compound	case	functional	remark	effective formation energy (against the bulk, stoichiometric crystal at 300 °C) [eV]
Si_ad on Si-terminated B20-RhSi(110)	most stable bulk-truncated termination	r2SCAN meta-GGA	not checked against measurements	0.75
Ni vacancy on the Al-terminated (210) surface of CsCl-type NiAl	most stable bulk-truncated termination	DFT (PBEsol)	not checked against measurements	0.50